Simulation summary

* K₂HgSnSe₄ [No. 121], Au replacing Hg (AuHg), 1 in 4: HSE06 calculated widest band gap in the vicinity of the Fermi level 1.611 eV, calculated occupied-unoccupied gap 0.000 eV, net spin magnetic moment per cell 1 μB, largest atomic spin magnetic moment 0.216 μB [experiment: undoped K2HgSnSe4 (tetragonal): band gap 2.01 eV]